DFT results

Task: estimate the r²SCAN+SOC result for Ba2BiAlO6 (space group Fm-3m).
Answer: r²SCAN energy gap with spin-orbit interaction 0.31 eV

Q: What does r²SCAN give for CaLa4Cu6S10 (space group P-1)?
A: The 45 component of the elastic stiffness tensor in Voigt notation is -3.0 GPa, the 46 component of the elastic stiffness tensor in Voigt notation is 4.9 GPa and the 56 component of the elastic stiffness tensor in Voigt notation is -2.4 GPa.

Q: What does r²SCAN give for La3Zn2Ge2 (space group Immm)?
A: The number of 5d electrons per lanthanum atom in filled states is 2.2, the La 5d-band center vs. E$_F$ (occupied states) is -1.79 eV, the number of 4f electrons per lanthanum atom in filled states is 0.1, the La 4f-band center vs. E$_F$ (occupied states) is -1.41 eV, the number of 3d electrons per zinc atom in filled states is 9.9 and the Zn 3d-band center vs. E$_F$ (occupied states) is -7.40 eV.

Q: What does r²SCAN give for AgBiZrS4 (space group Imma)?
A: The splitting of the top two valence bands is 0.05 eV.

Task: estimate the r²SCAN result for Hf$_2$Pd$_2$Ge (space group P4/mbm, tetragonal).
Answer: heat of formation -0.58 eV atom⁻¹

Q: What does r²SCAN give for Dy$_6$Zn$_{23}$ (space group Fm$\bar{3}$m, cubic)?
A: The volume-specific absorption cross-section σ$_{abs}$/V of a small sphere in H₂O (400–700 nm) is 12 μm²/μm³ and the volume-specific absorption cross-section σ$_{abs}$/V of a small sphere in H₂O (700–1350 nm) is 3.7 μm²/μm³.

Task: estimate the r²SCAN result for SrIr2Ga2 (space group P4/nmm).
Answer: interband ε$_2$ at 0.5 eV 52, interband ε$_2$ at 0.75 eV 33, interband ε$_2$ at 1 eV 31, interband ε$_2$ at 1.25 eV 26, interband ε$_2$ at 1.5 eV 25 and interband ε$_2$ at 2 eV 23

Q: What does r²SCAN give for CaAg$_2$Au$_4$Ge (space group R$\bar{3}$m, rhombohedral)?
A: The unscreened Drude plasma frequency ħω_p is 5.32 eV, the smallest principal Drude plasma energy ħω_p is 5.13 eV, the lowest-energy plasmon is 11.21 eV, the −ε$_1$/ε$_2$ at 633 nm is 0.71, the fraction of incident sunlight absorbed by an opaque specimen is 30 % and the luminous transmittance T$_{lum}$ for a 10 nm thin film is 21 %.